Simulation summary

Li₂BaMg(PO₄)₂ [P3̄] / DFT-HSE06 / average volume per atom 11 Å³/atom
Zr₆Ga₂C [P2₁/c], single manganese impurity atom / DFT-r2SCAN / enthalpy of solution of Mn 0.16 eV / Mn solution enthalpy at saturation 0.42 eV / volume change per Mn solute atom -1.0 Å³
ScRhGe [Pnma] / DFT-r2SCAN / enthalpy of formation -1.1 eV per atom
ordered Cd₀.₂Zn₀.₈Te [P3m1], As dopant on a Te site (As_Te) / r²SCAN+rVV10, against HSE06's band edges / acceptor level above the VBM 0.51 eV / ionisation energy of the defect's deepest level with respect to the closer band edge 0.51 eV
zinc blende GaBi / DFT-r2SCAN / G 24 GPa / Young's modulus E 60 GPa
Sc₂RuGeSi [C2/m] / r²SCAN+rVV10 / crystal density 5.59 g/cm^3 / formation energy with respect to competing phases 7 meV per atom / crystal binding energy relative to isolated atoms 5.74 eV per atom / DOS at the Fermi level 0.52 per eV per atom
Bi3AsTe6 [Cm] / r²SCAN+D4 / crystal density 7.20 g/cm^3 / formation energy with respect to competing phases 18 meV per atom
UFeZn₂ [P2₁/m], (110)-oriented surface / DFT-r2SCAN / work function 4.2 eV
K₄GeSe₄ [P4̄2₁c] / r²SCAN+rVV10 / total magnetic moment per atom 0.0 μ_B/atom
Ni₄AlGe₃ [Cm], (100)-oriented surface, NM calculation / DFT-r2SCAN / surface energy σ 1.3 J/m²
Gd₂LuNi₉ [R3m] / DFT-r2SCAN / K_0 148 GPa
Rb₄AuO₄ [I4/m] / DFT-r2SCAN / average volume per atom 21 Å³/atom
Ag16AlB15Se32 [I-4], (110) surface / DFT-r2SCAN / surface energy σ 0.2 J/m²
NaZr₃N₄ [Pm3̄m], neutral vacancy on the N sublattice (V_N) / DFT-r2SCAN / total magnetic moment difference (cell with one vacancy minus perfect cell) 0.88 μB
Mo₂GaC MAX phase, Mn at an interstitial site (Mnᵢ) / DFT-r2SCAN / effective volume of one added manganese atom 10.7 Å³ / change in total magnetic moment of the cell on adding one Mn atom 2.77 μB
In₃Te₂ [R3̄m], C at an interstitial site (Cᵢ) / r²SCAN+rVV10 / binding energy of a single interstitial C atom -3.50 eV / effective volume of one added carbon atom 5.1 Å³ / change in total magnetic moment of the cell on adding one C atom 0.00 μB
lithium niobate-type MgTiO₃ / the study of doping limits (r²SCAN+rVV10, against HSE06's band edges) / p-type dopability limit above the valence band edge 2.19 eV / E_CBM − E_pin for n-type doping 0.49 eV
ScZrGe₄ [Amm2] / DFT-r2SCAN / crystal density 6.45 g/cm^3 / formation energy with respect to competing phases -1 meV per atom / crystal binding energy relative to isolated atoms 4.82 eV per atom / DOS at the Fermi level 0.27 per eV per atom
AgSe₂ [Pa3̄] / r²SCAN+rVV10 / average volume per atom 23 Å³/atom
AgCu₃In₄Te₈ [P1], neutral vacancy on the Te sublattice (V_Te), Te-rich conditions / r²SCAN+rVV10 / defect formation enthalpy ΔH_f 2.1 eV
BaSr₇Zr₈(BO₃)₁₆ [R3̄] / r²SCAN0 / enthalpy of formation -3.2 eV per atom
CaSc₂Rh₄Ge₃ [P4̄m2], (112)-oriented surface / DFT-r2SCAN / surface energy σ 0.6 J/m²
SrZrF6 [Cmme], (110) surface / DFT-r2SCAN / surface energy σ 0.5 J/m²
Hf₅Sn₂ [C2/m], (311̄)-oriented surface / DFT-r2SCAN / work function 4.2 eV
Ca₃RhSn₃ [C2/m] / DFT-r2SCAN / average volume per atom 27 Å³/atom
ordered Sn₀.₅Ge₀.₅O₂ [Cmmm] / r²SCAN for the defects, against the other code's G0W0 band edges / p-type doping limit above the G0W0 VBM 1.39 eV / n-type Fermi-level limit below the G₀W₀ conduction band edge -1.72 eV
MoGe [P2₁3], (100)-oriented surface, sites: 1 / RPA, on RPBE's structures / RPA adsorption energy of H -0.26 eV
Sc₃Ni₂Si₃ [Cmcm] / DFT-r2SCAN / enthalpy of formation -0.9 eV per atom
hexagonal antiperovskite Ba₃BiN, neutral vacancy on the N sublattice (V_N), N-rich conditions / DFT-r2SCAN / defect formation enthalpy ΔH_f 2.8 eV
Zr₂AuBe₂ [P4/mbm] / DFT-r2SCAN / enthalpy of formation -0.4 eV per atom
Ba₇PbTa₃₂O₈₈ [P312] / DFT-r2SCAN / crystal density 8.09 g/cm^3 / formation energy with respect to competing phases 10 meV per atom / crystal binding energy relative to isolated atoms 7.23 eV per atom
La3Sc5O12 [Ia-3d] / DFT-HSE06 / calculated E_g^dir 5.23 eV / calculated fundamental gap including spin–orbit effects 5.22 eV / crystal density 4.88 g/cm^3 / formation energy with respect to competing phases 70 meV per atom